Computed values

1. CuBeAlO3 (space group R-3m): DD-r²SCANH with spin-orbit coupling theoretical electronic band gap 4.4 eV
2. orthorhombic Ba2Co2O5 (space group Imma): r²SCAN+U theoretical minimum direct band gap 1.02 eV